Simulation summary

r2SCAN run on N on O's site with added H near the interface of amorphous HfO2 on amorphous InGaZn4O7, 2.7 Å into the amorphous InGaZn4O7 from interface 1 (remark: one site in one model; includes a wider rearrangement of the stack; the passivant doesn't stay bonded at the defect; binding against interstitial H probably comes from the glass's unlike sites, not an attraction; not checked against measurements) finished: binding energy (positive if bound) relative to interstitial H 5.8 Å into the amorphous InGaZn₄O₇, Fermi level at mid-gap of amorphous InGaZn₄O₇ = 0.57 eV